[r2SCAN+D3(BJ)] monoclinic Mo₃TeSSe₄ [Cm]: heat of formation = -0.72 eV/atom
[DFT-r2SCAN] orthorhombic LaZn₂GaGe [Imm2], (100) surface, 8.5 Å film (remark: doubtful): average DOS within approximately ±0.2 eV of the Fermi level = 0.441 states/eV per atom
[PET-OMat-S (machine-learned potential)] monoclinic SnGe₂Te₆ [C2/c] (remark: without LO-TO splitting): ω_max(Γ) = 206 cm^-1
[DFT-r2SCAN] orthorhombic AlBi₂Se₄ [Pbam]: V/N = 26.6 A^3/atom
[r2SCAN-L] chalcopyrite CuAlS₂, As-for-Al substitution, 1 in 8: calculated widest DOS gap near the Fermi level E_F = 1.390 eV, calculated ε(lowest unoccupied) − ε(highest occupied) = 1.390 eV; vs expt.: undoped CuAlS2 (I-42d): band gap = 3.6 eV (direct)
[DFT-HSE06] hexagonal MgSc₄C₂S [P-6m2]: average DOS within approximately ±0.2 eV of the Fermi level = 0.356 states/eV per atom
[DFT-PBEsol] YScRhNi [F-43m], neutral Rh-on-Y antisite, 32-atom cell, from the pure elements: E_form = 1.27 eV
[MS1] YScNb3C4 [Cm]: average DOS within approximately ±0.4 eV of the Fermi level = 0.319 states/eV per atom
[r2SCAN+rVV10] Sc2RhZn [Fm-3m], (110) surface, 9.2 Å film: work function = 3.71 eV
[MACE-MPA-0 (machine-learned potential)] alpha-Cs2CdI4 [P21/m], neutral I vacancy (4-fold site), 28-atom cell, from the pure elements: E_form = 2.12 eV
[PET-OMat-S (machine-learned potential)] tetragonal Be₄B [P4/nmm], neutral vacancy on the Be sublattice (11-fold site), 40-atom cell, B-rich: E_form = 1.02 eV
[DFT-r2SCAN] cubic CaScZnGa [F-43m], (110) surface, 9.7 Å film: average DOS within approximately ±0.2 eV of the Fermi level = 0.613 states/eV per atom
[DFT-r2SCAN] Ba2CuAu3P8 [C2]: density = 6.140 g/cm³, average nearest-neighbor distance = 2.395 angstrom, lattice parameter a = 6.406 angstrom, length of lattice vector b = 22.24 angstrom, c lattice constant = 5.455 angstrom, β (conventional cell) = 125.0 °
[MACE-MPA-0 (machine-learned potential)] zinc-blende InSb [F-43m], Sc substituting for In, 1 in 16: ΔE_sub = -0.35 eV
[DFT-r2SCAN] Fe4CoGa [P4/mmm], Zn substituting for Ga, 1 in 4: lattice parameter a = 2.937 angstrom, c lattice constant = 8.283 angstrom, average bond length at the dopant site (14 nearest neighbors) = 2.673 angstrom, relative change in volume per atom = -0.152 %
[DFT-r2SCAN] hexagonal Nb₂RuCo₃ [P6₃/mmc], (10-10) surface, 12.4 Å film: average nearest-neighbor distance = 2.474 angstrom, z_max − z_min of the slab's atomic positions = 10.99 angstrom, smallest interatomic separation = 2.180 angstrom
[DFT-r2SCAN] tetragonal LaVNiP₂ [I-4m2], (100) surface, 7.6 Å film: net magnetic moment μ = 0.40 μ_B/atom
[vdW-DF2] rhombohedral HfPd₄Al₃ [R-3m]: calculated energy gap = 0.00 eV
[DFT-r2SCAN] orthorhombic La₂Pd₃IrSn₄ [C222]: lattice parameter a = 6.452 angstrom, length of lattice vector b = 6.459 angstrom, c lattice constant = 10.81 angstrom
[DFT-r2SCAN] LaPdAl11 [C2/m]: average DOS within approximately ±0.4 eV of the Fermi level = 0.411 states/eV per atom
[DFT-PBEsol] In₃SeF₇, Br-for-F substitution (site 1 of 3) in a sheet, 1 in 21: calculated widest DOS gap near the Fermi level E_F = 3.170 eV, calculated ε(lowest unoccupied) − ε(highest occupied) = 3.170 eV
[WC] tetragonal Hf₄NbN₅ [I4/m]: average DOS within approximately ±0.4 eV of the Fermi level = 0.268 states/eV per atom
[DFT-HSE06] hexagonal ReO₃ [P6/mmm], (10-10) surface, 9.3 Å film: average DOS within approximately ±0.2 eV of the Fermi level = 0.204 states/eV per atom
[AM05] tetragonal SrHfO₃ [I4/mcm], Ta-for-Hf substitution, 12.5% Ta: calculated widest DOS gap near the Fermi level E_F = 3.756 eV, calculated ε(lowest unoccupied) − ε(highest occupied) = 0.000 eV; vs expt.: undoped SrHfO3 (cubic perovskite, Pm-3m): band gap = 6.1 eV